DFT results

DFT-PBEsol predicts that ordered Cd0.4Zn0.6S0.4Se0.6 (space group Imm2) ((001) biaxial strain, ε = +1%) (remark: without LO-TO splitting) has a highest-frequency Γ mode without LO–TO splitting of 291 cm⁻¹.

DFT-PBEsol gives ordered MgS0.25Se0.5Te0.25 (space group Pmm2) (remark: without LO-TO splitting) a highest-frequency Γ mode without LO–TO splitting of 337 cm⁻¹.